Simulation summary

compound & space group & case & theory & remark & E$_{f}$ [eV/atom] \\
\hline
Li8Ba2BiSb3 & Pm & - & GGA-PBEsol & - & -0.8 \\
Sr2Pd5AuGa2 & P4mm & - & r²SCAN & - & -0.7 \\
La$_{4}$Pt$_{3}$AuGe$_{8}$ & Cm & - & PET-MAD-S 1.6 (machine-learned potential) & - & -0.9 \\
TiMnGaC & P63mc & - & HSE & doubtful: it includes the strain energy of another functional's geometry & -0.2 \\
AgCu$_{6}$ & R-3 & - & r²SCAN & - & 0.1 \\
Hf$_{6}$MnVN$_{2}$ & Amm2 & - & HSE & - & -0.8 \\
In$_{4}$SiCS$_{2}$ & I-42m & - & MS1 & - & 0.1 \\
NaAgTeI$_{6}$ & R3 & - & PET-OMat-S+D3(BJ) (machine-learned potential) & - & -0.7 \\
TaW4S8Se2 & Cm & - & HSE06+D3(BJ) & doubtful: it includes the strain energy of another functional's geometry & -1.0 \\
Nb6AsPS12 & Pm & - & PET-MAD-S 1.6 (machine-learned potential) & - & -0.9 \\
MgNiSi & Pnma & - & HSE & doubtful: it includes the strain energy of another functional's geometry & -0.4 \\
Cu$_{2}$MoSe$_{4}$ & P-42m & - & r2SCAN+rVV10 & - & -0.4 \\
Pt$_{2}$CuGa & I4/mmm & - & r²SCAN & - & -0.5 \\
ScSb$_{5}$Se$_{6}$Te$_{3}$ & Cm & - & PET-OMAD-S+D3(BJ) (machine-learned potential) & - & -0.4 \\
Sn$_{2}$TiO$_{4}$ & P4$_{2}$/mbc & - & MS1 & doubtful: it includes the strain energy of another functional's geometry & -2.1 \\
CrIr$_{2}$Rh & Ama2 & - & r²SCAN & - & -0.2 \\
ordered Al0.5In0.5GaO3 & P31 & - & r²SCAN & - & -2.2 \\
Au$_{5}$Zn$_{2}$ & C2/c & - & vdW-DF2 & doubtful: it includes the strain energy of another functional's geometry & 0.0 \\
TaSnSSe$_{3}$ & Pm & 2D slab, 1 monolayer & r2SCAN+rVV10 & doubtful: it includes the strain energy of another functional's geometry & -0.6 \\
Ag$_{2}$In$_{2}$STe$_{3}$ & C2 & - & GGA-PBEsol & - & -0.3 \\
Al4Te3SSe2 & Cm & - & PET-MAD-S 1.6 (machine-learned potential) & - & -0.8 \\
MgHfAs2 & R3m & - & r2SCAN-L & doubtful: it includes the strain energy of another functional's geometry & -0.8 \\
Ga2SeSTe & #9 & - & WC & - & -0.5 \\
silicon monotelluride & P-3m1 & - & r2SCAN+rVV10 & - & 0.1 \\